PBE predicts that monoclinic CdSnSi2O7 (C2, monoclinic) ((001) plane strained biaxially by -1.5%) has a hole effective mass (harmonic mean over directions) of 1.892 m₀, a total energy per atom referenced to zero strain of 3.671 meV per atom and a ⟨σ∥⟩ (tension positive) of -3.023 GPa.
PBE gives orthorhombic zinc silicon nitride (-1.5% strain applied along the [010] axis) (remark: doubtful) a hole effective mass (harmonic mean over directions) of 1.221 m₀.
PBEsol gives orthorhombic HfSnGe2O8 (Cmm2, orthorhombic) a hole effective mass (harmonic mean over directions) of 1.641 m₀.
PBEsol gives orthorhombic LiCuO (Cmme, orthorhombic) a hole effective mass (harmonic mean over directions) of 0.748 m₀.
LDA predicts that Ba2Hf2N3H3 (P-4m2) has a hole effective mass (harmonic mean over directions) of 0.676 m₀.
r²SCAN+rVV10 predicts that orthorhombic ordered Ti0.75Zr0.25O2 (Pmm2, orthorhombic) (with the lattice vectors of Hf3ZrO8) (remark: doubtful) has a hole effective mass (harmonic mean over directions) of 1.543 m₀.
mBJ gives tetragonal SrTi2SnO6 (P4/mmm, tetragonal) a hole effective mass (harmonic mean over directions) of 0.531 m₀.
rSCAN gives rhombohedral AuSbSSe (R3m, rhombohedral) (at p = 3 GPa) a hole effective mass (harmonic mean over directions) of 0.559 m₀.
PBE predicts that tetragonal Cu2GaVSe4 (I-4, tetragonal) (remark: doubtful) has a hole effective mass (harmonic mean over directions) of 0.854 m₀.
PBE gives rhombohedral Pb2HfZrO6 (R3m, rhombohedral) (at p = 1.5 GPa) a hole effective mass (harmonic mean over directions) of 0.879 m₀.
PBE predicts that monoclinic CdSnO2 (P21/m, monoclinic) has a hole effective mass (harmonic mean over directions) of 0.886 m₀.
PBEsol predicts that monoclinic ordered Ta1.5Nb0.5O5 (Pm, monoclinic) (at p = 5 GPa) has a hole effective mass (harmonic mean over directions) of 2.008 m₀.